Calculated properties

Calculations on electron-impact ion-pair formation from gas-phase CBrI giving CBr⁺ and I⁻ with CCSD(T)//ωB97X-D3(BJ) (remark: not checked against measurements) yield a thermodynamic threshold energy at 0 K of 7.68 eV.
With ωB97M(2)//PBE0-D3(BJ), we obtain for the gas-phase reaction ZnI2 → ZnI + I a bond dissociation enthalpy at 298 K of 313.5 kJ/mol.
With rev-vdW-DF2, we obtain for scission of surface-bound SiF(CH$_{3}$)$_{2}$ into surface-bound SiFCH$_{3}$ and CH$_{3}$ on Ru(0001) (remark: not checked against measurements) a ΔE$_{r}$ (each adsorbed species calculated separately) of -0.47 eV.
With ωB97M-V//r2SCAN+rVV10, we obtain for the reaction N-H* + Si2H6 → N-SiH3* + SiH4 on a-Si$_{2}$N$_{2}$O (NH$_{2}$: 1.7 nm⁻², OH: 3.4 nm⁻², NH: 3.4 nm⁻²) (1.18 nm² cell) (remark: not checked against measurements; its edge-sharing tetrahedra may be unusually reactive; one patch of a glass that a learned potential made; the slab has a lower form) an adsorbed-product state energy with respect to the isolated reactants of -0.87 eV, a ΔE$_{rxn}$ (separated reactants → separated products) of -0.60 eV and a gaseous product desorption energy of 0.27 eV.
With r2SCAN ΔSCF on r2SCAN+rVV10 geometries, we obtain for a C atom (bonded to O and 2 C, and to Si of the surface) of intact adsorbed acetone on bare (100)-oriented silicon surface with asymmetric dimers in a primitive (2×2) pattern (coverage 0.85 per nm²) a C 1s core-level binding energy (CLBE, from the surface's pre-adsorption vacuum level, aligned to one measured peak) of 290.46 eV.
Calculations on the RuF₅/SiH₂I₂ thermal ALD process for RuSi on Ru/Si-terminated RuSi(110) (CsCl structure) (doses: 10 Pa for 2 s then 100 Pa for 10 s, with 5 s purges) with a mean-field microkinetic model on r2SCAN+rVV10//rev-vdW-DF2 (worse than guessing on published processes) (remark: this model missed its lab check; some by-products' volatility is assumed; saturation is unsure, as dense layers rebuild the surface) yield a minimum ALD-window substrate temperature (50–400 °C scanned) of 50 °C and an upper bound of the ALD temperature window, 50–400 °C scan of 50 °C.
With PBEsol, we obtain for cubic CsHgCl3 [Pm-3m] (r2SCAN structure) (remark: without dispersion, so weakly bound layers or chains may lie too far apart; its Fermi surface is small, so slight doping could change this greatly; it has a gap, or nearly one, in some functional, so may be no metal) a ρλ at constant λ of 150 ×10⁻¹⁶ Ω m².
Calculations on oxygen-site nitrogen adjacent to oxygen-site fluorine in bixbyite In$_{2}$O$_{3}$ (charge +1, spin 1/2, about C1 symmetry, nucleus: In with 5 O at 2.13 to 2.26 Å and 1 N at 2.20 Å, 2.2 Å from the atom with the most spin) with r2SCAN on HSE06 geometries (remark: the isotropic part lacks core polarization) yield an isotropic hyperfine coupling constant a$_{iso}$ for ¹¹⁵In of -153 MHz and a ¹¹⁵In anisotropic HF coupling A$_{aniso}$ (A∥ = A$_{iso}$ + 2A_aniso) of -3.75 MHz.
With r2SCAN+rVV10 with PBEsol's Born charges and ε∞, we obtain for rutile TiO2 with 2 Ga for Ti and 1 O vacancy in 16 formula units (lowest arrangement found, stress-free, space group Cm, the ideal rutile cell's axes a ≤ b, single domain at 0 K and fixed strain) (remark: this method missed its lab check; functionals disagree on how polar it is; seems to include a switch that may be irreversible; the cell is polar, so this may be a frozen ferroelectric's response; undoped rutile TiO2 comes out much too soft) an effective k value along c over ±1 MV/cm of 233, a field-induced polarization at 1 MV/cm along c (stiffer field polarity) of 16.12 μC cm⁻², a stored energy per unit volume at 1 MV/cm applied along c in the stiffer sense of 6.31 J/cm³, an induced polarization at 1 MV/cm in the softer direction along the c axis of 24.98 μC cm⁻² and a dielectric energy storage density at 1 MV/cm along the more polarizable of the +c and −c directions of 8.15 J/cm³.
With r²SCAN, we obtain for an In atom (bonded to 6 O; 3.87 Å from the defect) at an O vacancy (charge +2; the missing O was bonded to 2 In and 1 Zn; nearest metals In at 2.0 Å, In at 2.1 Å, Zn at 2.8 Å, Zn at 3.3 Å and Zn at 3.5 Å) in amorphous In-Zn oxide (In:Zn = 1:1) (remark: such values missed their lab check, which had only other elements; a learned potential made the glass) a QCC C_Q for In-115 of -151 MHz and a η$_{Q}$ of 0.75.
With r²SCAN, we obtain for gallium-site lithium in beta-Ga$_{2}$O$_{3}$ (on the Ga site with 6 O neighbours at a mean 2.00 Å, net spin 1 μB at charge -1 and 0 μB at charge -2, in a metastable form at charge -1) a mass-weighted displacement ΔQ between charge states -1 and -2 of 1.31 amu^½ Å and a ΔR$_{max}$ between charge states -1 and -2 of 0.09 Å.
With HSE06-D3//r2SCAN+rVV10, we obtain for SiHCl3 adsorbed on α-cristobalite SiO2(101) with 4.9 single silanols per nm² (coverage 0.61 per nm², intact) (remark: the same calculation in r2SCAN+rVV10 missed its lab check) an E$_{ads}$ (negative for stable adsorption) of -0.54 eV.
With HSE06 on r2SCAN geometries, we obtain for interstitial Sr in a-SiN:H with 20 at.% H (mean over cells' lowest sites) (remark: not checked against measurements; the glass is a bond-switching model; the guest binds to a flaw of the glass in some cells; a charge between them is left out, as it didn't stay on the guest) a (0/+2) CTL above the VBM of 2.41 eV.
Calculations on the reaction Hf* + 4 F* + 2 SiH4(g) → Hf vacancy + HfH2F2(g) + 2 SiH3F(g) at a top Hf atom (originally bonded to 6 F) on amorphous HfF4 (1.39 nm² cell) with rev-vdW-DF2//r2SCAN+rVV10 (remark: r2SCAN+rVV10 missed its lab check on which materials etch; one site of one small amorphous model) yield a total reaction energy per atom removed of 4.40 eV.
Calculations on a Ga atom (bonded to 4 O; 2.94 Å from the defect) at interstitial H (charge -1; as a hydroxyl; nearest metals Zn at 2.5 Å, In at 2.8 Å, Ga at 2.9 Å, In at 2.9 Å and Ga at 3.5 Å) in low-density a-InGaZnO$_{4}$ (ρ = 4.75 g/cm³) with LAK on r2SCAN geometries (remark: such values missed their lab check; a learned potential made the glass; it may ionize in a larger cell; metals trap two of the electrons, and in HSE06 such forms are almost never as stable as charge +1; includes a lasting rearrangement of the glass) yield a ⁷¹Ga quadrupolar coupling constant C_Q of -7.9 MHz.
With PBEsol ΔSCF on r2SCAN+rVV10 geometries, we obtain for a Cl atom (bonded to Si; Cl-Si 2.03 Å; one of 4 alike) of intact adsorbed Si2Cl6 on OH-terminated amorphous Al$_{2}$O$_{3}$ (7.2 OH nm⁻²) (coverage 0.90 per nm²) (remark: not checked against measurements; one small patch, and a learned potential made the glass; the surface is metastable, as it has a lower form; a bond of the surface opens) a Cl 2p3/2 BE shift (reference: Cl attached to Si in Si$_{2}$Cl$_{6}$ vapor) of -1.69 eV.
Calculations on S on O's site near the interface of amorphous Al2O3 on monolayer MoS2 (1.0 Å into the amorphous Al2O3 from interface 1, at a site bonded to 3 Al, Fermi level at the VBM of monolayer MoS2, against orthorhombic S8 and O2 molecules) with r2SCAN+rVV10 (remark: one site in one model; not checked against measurements) yield a formation energy, charge state 0 of 3.17 eV.
Calculations on cleavage of the Si–C bond in Si(OH)$_{3}$-CH$_{3}$, a molecular model of low-k organosilicate glass, by the OH⁻ ion in water (3 further explicit waters, etchant at 1 mol/L, associative path) with LC-ωPBE-D3(BJ)/SMD//B3LYP-D4 (remark: this method missed its lab check; the change with temperature is unreliable) yield a log10(k$_{Eyring}$/s⁻¹) per bond at 80 °C with 1 mol/L etchant of -9.7.
With B2GP-PLYP-D3(BJ)//ωB97X-D3(BJ), we obtain for the gas-phase dissociative ionization e⁻ + c-C5F8 → C5F7⁺ (SMILES F[C]1C(F)=C(F)C(F)(F)C1(F)F) + F + 2 e⁻ (parent molecule: octafluorocyclopentene) (remark: this method's mean absolute error is over its lab check's limit) a thermodynamic threshold energy at 0 K of 13.05 eV.
Calculations on one H atom captured in an O vacancy in a-InGaZnO_x (In:Ga:Zn = 1:1:4) (charge -1, with H bonded to Zn at 1.59 Å, Zn at 1.90 Å, and 2.57 Å from the nearest O) with r²SCAN (remark: a learned potential made the glass; this method's wavenumbers just missed their lab check) yield a highest harmonic wavenumber of H of 1608 cm-1 and a Bader atomic charge of H of -0.43 e.
Calculations on a substrate-free film of 2 cation layers cut parallel to (0001) from a wurtzite-type AlN crystal (P63mc) (2×2 cell, with 3 × (F⁻ added on the positive face and H⁺ added on the negative face) per 33 Å² cell) with r2SCAN+rVV10 (remark: not checked against measurements; rough, as the bare film leaves this phase) yield an E(products) − E(reactants) per pair of charges put on the faces when the bare slab takes up HF of -2.267 eV.
With r2SCAN molecular dynamics, we obtain for the recoil ejection of F from the surface of fluorinated MgO(111), with 13.1 bridging F per nm² (kick along the outward normal to the F atom, which has 3 F-Mg bonds to the surface and is outermost, 0.91 nm² cell at 0 K) (remark: not checked against measurements) an estimated outward kinetic energy E$_{k}$ retained by the fluorine atom after ejection by a recoil of 9.681 eV of 0.63 eV and an estimated outward kinetic energy E$_{k}$ retained by the fluorine atom after ejection by a recoil of 11.49 eV of 2.47 eV.
Calculations on the reaction O-H* + MoOF4 → O-MoOF3* + HF on amorphous HfO$_{2}$ surface with an OH density of 6.7 nm⁻² (1.19 nm² cell, gas at 10 Pa) with transition-state theory on rev-vdW-DF2//r2SCAN+rVV10 (remark: this method missed its lab check on sticking probabilities; one patch of a glass that a learned potential made; the products lie above the transition state; the saddle covers only part of the step) yield a log10 of the reaction probability at 250 °C of 0.0.
With rev-vdW-DF2, we obtain for an ordered monolayer of the amine C4H11N (R-NH2 → RNH2*, R = butyl) on bare anatase TiO2(101) (5.17 molecules per nm², 2 per cell) (remark: not checked against measurements) a grafting energy per molecule from the vapour onto the ungrafted surface (favourable when negative) of -1.36 eV and a monolayer formation energy per unit area from the uncoated surface and the gas (negative if favourable) of -7.1 eV/nm².